First-principles data

rev-vdW-DF2 with HSE06 band edges predicts that the Pd_Ti defect in tetragonal PTO (P4mm) (atoms exchanged with reservoirs of the pure elements) (remark: not checked against measurements) has a formation energy with the Fermi level at midgap of 8.63 eV and a ground-state defect charge for E_F − E_V = E_g/2 of -2 e.
PBEsol predicts that the band of the C-C stretch of CH2 bonded to C and Ru (mixed with the C-C stretch of CH3 bonded to C; one mode per cell) at the reacting site after the step Ru(dmbd)(CO)3 → Ru(dmbd)(CO)2* + CO* (dmbd = 2,3-dimethylbutadiene) on bare W(110) (1.1 nm² cell) (remark: not checked against measurements; the product may have lower forms) has an IR intensity per cell with the field normal to the surface of 0.0 km/mol.
LC-ωPBE-D3(BJ)/SMD//B3LYP-D4 predicts that the aqueous oxidation of the Ge-H bond of GeH(GeH3)(OH)-H (a cluster model of germanium) by H2O2 (3 further explicit waters, etchant at 1 mol/L, multistep oxidation) (remark: this method missed its lab check; ωB97M-V's barriers for Ge and SiGe are far above those from measured etch rates) has a Gibbs free energy barrier at 25 °C (largest rise from the reactants or any preceding minimum) of 176.1 kJ/mol and a log10 of the Eyring rate constant per bond (s⁻¹) at 25 °C and 1 M etchant of -18.1.
HSE06 ΔSCF on r²SCAN geometries gives an O atom (neighbours In at 2.08 Å (which has 5 O), In at 2.09 Å (5 O), In at 2.19 Å (5 O), In at 2.39 Å (6 O)) in amorphous multicomponent oxide with In, Ga and Zn cations in a mole ratio of 10:1:1 (pristine structure from quench run 5) (remark: not checked against measurements; a learned potential made the glass) a core-electron binding energy shift ΔCEBE of O 1s from the O mean in the defect-free film of 0.67 eV.
r²SCAN with a full core hole gives an O atom (neighbours Ga at 1.87 Å (which has 4 O), Ga at 1.93 Å (4 O), Ga at 2.01 Å (4 O); 1.69 Å from the defect) at an O vacancy (charge +2; the missing O was bonded to 3 Ga; nearest metals Ga at 1.7 Å, Ga at 2.1 Å, Ga at 2.2 Å, Ga at 2.4 Å and Ga at 3.2 Å) in amorphous indium gallium oxide with an atomic In:Ga ratio of 1:5 (1 eV broadening, energies calibrated against the measured ZnO peak) (remark: such values missed their lab check; a learned potential made the glass) a X-ray absorption onset E_onset at the O K edge (0.25 Mb criterion) of 532.81 eV, an O K-edge absorption centroid position in the 528–548 eV window of 538.39 eV, a X-ray absorption peak energy E_p (O K edge, 1st of 2 peaks) of 534.5 eV and an O K-edge NEXAFS peak energy (2nd peak out of 2) of 537.6 eV.
optB86b-vdW on r²SCAN geometries gives vacancy-mediated migration of hafnium in Pd2Si (palladium silicide) (P-62m) (Pd-site substitutional–vacancy pair, vacancy also on the Pd site) (remark: the same calculation in r2SCAN missed its lab check; the whole cell distorts, so it may depend on the cell's size) a Q at fixed vacancy concentration of 1.30 eV.
r²SCAN+rVV10//rev-vdW-DF2 gives the reaction Me-amd* + HI* → HMe-amd* + I* on Cu(111) (HMe-amd: N,N'-dimethylacetamidine, Me-amd: N,N'-dimethylacetamidinate) (remark: the same calculation in rev-vdW-DF2 missed its lab check; no saddle, as the path falls straight to the products; the top lies below the separated reactants or products) a top of the proposed energy profile, referenced to the individually adsorbed reactants of -0.01 eV.
LAK on r²SCAN geometries gives an O atom (bonded to 4 In; to 3 In without the defect; 2.33 Å from the defect) at an O vacancy with one H 3.7 Å away (charge -1; as H on metal; the missing O was bonded to 3 In; the metals nearest to the vacant site are In at 1.9 Å, In at 2.0 Å, In at 2.4 Å, In at 2.7 Å and Zn at 4.0 Å) in amorphous indium zinc oxide with an atomic In:Zn ratio of 5:1 (remark: such values missed their lab check; a learned potential made the glass; the structure isn't a minimum in HSE06; it may ionize in a larger cell; metals trap two of the electrons, and in HSE06 such forms are almost never as stable as charge +1; the sign means little, as η is near 1) a NQCC C_Q for ¹⁷O of 2.37 MHz.
HSE06 ΔSCF on r²SCAN+rVV10 geometries gives a C atom (in CH2; bonded to 2 H, and to 2 Si of the surface) of reacted CH2 (inserted into a surface Si-Si bond) on Si(100)-(2×1), with one Cl on each dimer atom (coverage 0.85 per nm²) (remark: other products may be lower) a BE(C 1s) relative to E_vac of the surface prior to adsorption (single-line experimental calibration) of 289.16 eV.
PBEsol on HSE06 geometries predicts that the (Si_Hf–F_O) defect complex in zircon-type hafnium orthosilicate (charge 0, spin 1/2, about C1 symmetry, nucleus: Si with 3 O at 1.70 to 1.75 Å, part of the defect and with the most spin) has a N↑ − N↓ in the atom's Voronoi cell of 0.589 electrons.
transition-state theory on PBEsol gives a lone Bi ad-atom on Ru(10-10) (remark: the same calculation in r2SCAN+rVV10 missed its lab check on barriers) a site-to-site jump frequency per path along the easiest direction at 25 °C of 7.4e+07 s⁻¹, a site-to-site jump frequency per path along the easiest direction at 100 °C of 6.4e+08 s⁻¹, a site-to-site jump frequency per path along the easiest direction at 250 °C of 7.5e+09 s⁻¹ and a site-to-site jump frequency per path along the easiest direction at 400 °C of 2.9e+10 s⁻¹.
r2SCAN gives interstitial Ta in amorphous W50Si20N30 (atom relaxed after insertion at the largest voids, unweighted mean over sites) (remark: this method missed its lab check; a learned potential made the glass; other atoms move most in some hops; an estimate, as the glass settled further at some sites; a lower path may be missing; some hops don't start from their lowest state; single hops understate the barrier to diffusion) a solution energy at the easiest hop's saddle against bulk Ta of 1.70 eV.
HSE06 gives the (P_Si–Hf_Si) defect complex in beta-silicon nitride (charge 0, spin 1/2, about C1 symmetry, nucleus: Si with 4 N at 1.68 to 1.76 Å, 2.93 Å from the atom with the most spin) (remark: this charge is never the stable one; the isotropic part lacks core polarization) an eigenvalue of A(²⁹Si) closest to zero of 3.35 MHz, a ²⁹Si A-tensor principal component of second-largest magnitude of 3.50 MHz and a largest-magnitude principal value of the ²⁹Si hyperfine tensor of -6.93 MHz.
r²SCAN+rVV10 predicts that the ligand transfer F* + HI → I* + HF, which hands I to a top Al atom (originally bonded to 2 O and 2 F) on (0001) surface of fluorinated α-Al2O3, 10.2 F atoms/nm² (1.37 nm² surface cell) (remark: the starting site has a lower form) has a new I–Al bond length in the product of 2.43 Å.
DD-PBE0 on HSE06 geometries predicts that Be on Ga's site next to O on As's site in zinc-blende GaAs (F-43m) (charge -1, spin 1/2, about Cs symmetry, nucleus: Ga with 4 As at 2.44 to 2.46 Å, 4.06 Å from the atom with the most spin) (remark: this charge is never the stable one) has a N↑ − N↓ in the atom's Voronoi cell of 0.026 electrons.
PBEsol on r²SCAN geometries predicts that an excess Ir atom in BPSG with B:P:Si = 3:2:14 (charge state q = +3, electron chemical potential at midgap, average over the cells' most stable sites) (remark: not checked against measurements; the glass is a bond-switching model) has an incorporation energy with respect to bulk Ir of 10.35 eV and a solution energy relative to a free Ir atom of 1.97 eV.
r²SCAN+rVV10 predicts that the reaction Ge-H* + Si2Cl6 → Ge-Cl* + SiH(SiCl3)Cl2 (ligand's swap with surface hydrogen; SiCl3 = trichlorosilyl) on Ge(100)-(2×1) with H-Ge-Ge-H surface dimers (1.28 nm² surface cell) has a d(Ge–Cl) at the TS (bond formed) of 2.77 Å, a d(Si–H) at the TS (bond formed) of 1.54 Å, a d(Ge–H) at the TS (bond cleaved) of 1.84 Å, a d(Si–Cl) at the TS (bond cleaved) of 2.46 Å and a lower bound on the imaginary frequency of the transition state of 116 cm-1.
r2SCAN gives O diffusion along the Σ17 (530)[001] symmetric tilt grain boundary in bcc Mo (remark: this method missed its lab check; the path in the bulk is nearly flat, and its top is unsure) an activation energy in the easiest direction minus the bulk value of 1.11 eV and a Q_gb,min − Q_bulk + E_seg of -1.18 eV.
PBEsol on r²SCAN+rVV10 geometries gives a shorted FeCAP made of (001)-oriented Pca21 Hf0.5Zr0.5O2 and Mo(110) electrodes (8 cation planes thick, ordered alloy, bcc Mo strained to fit the film, abrupt single-domain model, polarization counted from cubic fluorite, with 1 O added for each outermost cation at its top interface, polarized toward the top interface) (remark: not checked against measurements) a top-interface CBO shift from the stoichiometric-interface value of 0.07 eV.
r²SCAN+rVV10 predicts that an isolated slab with 6 metal-atom layers built from bulk ferroelectric Pca21 Hf0.5Zr0.5O2 in the (010) orientation (polar axis c, Hf and Zr in alternate planes, 2×1 cell, bare, doped with 1 Sr for Hf and 1 O vacancy per 53 Å² cell, dopants in the second cation layer) (remark: this method missed its lab check; includes a lasting rearrangement of the host with the dopants in the middle; includes a rearrangement of a face with the dopants in the middle) has an E_seg relative to the middle of the film (negative means favorable) of 0.124 eV per Sr.
HSE06 predicts that an interstitial O atom near the interface of Al2SiO5 with GaN(0001) (3.1 Å into the amorphous Al2SiO5 from interface 2, the N face, (000-1), of GaN against Al2SiO5, bonded to 1 Al + 1 O at charge +1, bonded to 1 Al + 1 Si at charge -2) (remark: one site in one model; a metastable level; the defect moves or rebonds away from this site; this method missed its lab check; includes rebonding) has an offset ΔQ of the potential energy minima in the configuration coordinate diagram, 0/-1 of 19.0 amu^½ Å.
PW6B95-D3(BJ)//ωB97X-D3(BJ) gives the protonolysis reaction GaF3(g) + H2O2(g) → Ga(OOH)F2(g) + HF(g) a ΔH_rxn at 298 K of 24.6 kJ/mol.
r2SCAN predicts that Al on Nb's site in NbB2 (P6/mmm) has a QTAIM atomic charge q(Al) of 2.44 e, a magnetic moment on the Al atom of 0 μ_B, an Ω_rel of -2.4 Å^3, a minimum Al-B distance of 2.41 Å and a minimum Al-Nb distance of 3.10 Å.
r²SCAN+rVV10 predicts that a 2-atom Co cluster on hydroxylated monoclinic HfO2(-111), with 2.3 terminal OH and 2.3 bridging OH per nm² (most stable flat-lying geometry) has a shortest Co-Co distance in the cluster of 2.24 Å, a shortest interatomic distance to O in the surface of 1.92 Å, a total Bader charge of the cluster of 0.31 e, a Σm_Hirshfeld over the cluster atoms (spin only) of 4.1 μ_B and a cluster adhesion energy referenced to the unrelaxed gas-phase cluster in its supported shape (positive means bound) of 3.38 eV.